With PBE, we obtain for LiBiO3 (R-3c) (remark: doubtful) a hole effective mass (harmonic mean over directions) of 3.073 m_e.
With PBE+D3, we obtain for ordered Bi2Se1.5Te1.5 (No. 6) (under biaxial strain of +1.5% in the (001) plane) (remark: doubtful: the k-points may have missed a band edge, or a crossing of bands) a hole effective mass (harmonic mean over directions) of 0.957 m_e.
With PBE, we obtain for AlY2ScO6 (No. 146) a hole effective mass (harmonic mean over directions) of 1.984 m_e.
With r²SCAN, we obtain for TaNaO3 (No. 62) a hole effective mass (harmonic mean over directions) of 2.081 m_e.
With r²SCAN, we obtain for alpha-AlNaO2 (+1% [1-100] uniaxial strain) (remark: doubtful) a hole effective mass (harmonic mean over directions) of 2.326 m_e.
Calculations on ordered In0.5Ga1.5O3 (No. 146) with PBE yield a hole effective mass (harmonic mean over directions) of 1.558 m_e.
With PBE, we obtain for Rb2N2O3Se2S (No. 6) ((001) biaxial strain, ε∥ = +1.6%, ε⊥ = 0) (remark: doubtful) a hole effective mass (harmonic mean over directions) of 3.308 m_e.
Calculations on LiI (Fm-3m) with PBE yield a hole effective mass (harmonic mean over directions) of 0.816 m_e.
Calculations on a 2D slab of HgBr2 with r²SCAN (remark: doubtful) yield a hole effective mass (harmonic mean over directions) of 1.135 m_e.
Calculations on SiSn (P3m1) with PBE (remark: doubtful: the gap is so narrow that the bands may be inverted) yield a hole effective mass (harmonic mean over directions) of 0.072 m_e.
Calculations on W2TeO9 (Cmmm) with r²SCAN (remark: doubtful) yield a hole effective mass (harmonic mean over directions) of 1.700 m_e.
With PBE+D3, we obtain for ordered In0.25Ga0.75S (No. 156) a hole effective mass (harmonic mean over directions) of 0.395 m_e.
With PBE, we obtain for GeSi6C7 (No. 160) (+0.5% [11-20] uniaxial strain) a hole effective mass (harmonic mean over directions) of 0.615 m_e, an elastic strain energy of 0.364 meV atom⁻¹ and a stress along the uniaxial loading direction (positive for tension) of 2.180 GPa.
Calculations on Ga2AlN3 (Cm) with AM05 yield a hole effective mass (harmonic mean over directions) of 0.506 m_e.
With LAK, we obtain for TiHfPb2O6 (No. 99) a hole effective mass (harmonic mean over directions) of 0.594 m_e and an energy difference ΔE with respect to the P4/mmm phase of -35.84 meV atom⁻¹.
With PBEsol, we obtain for InAl4P5 (R3m) (-3% uniaxial strain along [0001]) a hole effective mass (harmonic mean over directions) of 0.383 m_e, an elastic strain energy of 8.327 meV atom⁻¹ and a stress along the uniaxial loading direction (positive for tension) of -4.067 GPa.
Calculations on ilmenite NaSbO3 (No. 148) with PBE (remark: doubtful) yield a hole effective mass (harmonic mean over directions) of 4.950 m_e.
With LDA, we obtain for Y2InGaO6 (P-6m2) a hole effective mass (harmonic mean over directions) of 1.186 m_e.
With r²SCAN, we obtain for CuK2Sb (No. 63) (under biaxial strain of +2% in the (001) plane) a hole effective mass (harmonic mean over directions) of 1.424 m_e, an elastic strain energy of 2.537 meV atom⁻¹ and a mean in-plane normal stress in the tension-positive convention of 0.648 GPa.
With GLLB-SC, we obtain for CsCl-type AuCs (No. 221) (at 4 GPa) a hole effective mass (harmonic mean over directions) of 0.186 m_e.
Experiment gives unstrained SiC (4H, P63mc) a hole mass of 1 m_e (density-of-states). Calculations on 24R-SiC (under biaxial strain of +1% in the (0001) plane) with GFN1-xTB (tight binding) yield a hole effective mass (harmonic mean over directions) of 0.745 m_e.
Calculations on Ti2ZrBa3O9 (No. 25) (at 1.5 GPa) with r2SCAN+rVV10 (remark: doubtful) yield a hole effective mass (harmonic mean over directions) of 1.329 m_e.
Calculations on In2PCl (No. 31) with PBE yield a hole effective mass (harmonic mean over directions) of 0.499 m_e.
With rev-vdW-DF2, we obtain for TaBiBa2O6 (No. 25) (cell parameters taken from Pb2BiTaO6) (remark: doubtful) a hole effective mass (harmonic mean over directions) of 1.157 m_e.